InS (R-3m)
functional: r2SCAN+D3(BJ)
lowest optical phonon frequency at Γ (imaginary shown as negative): 48.09 1/cm

hexagonal Sc₃IrGa₂Al₃ (P6̄2m, No. 189)
functional: HSE06
density of electronic states g(E) within roughly 0.2 eV on either side of the Fermi level: 0.273 states/eV per atom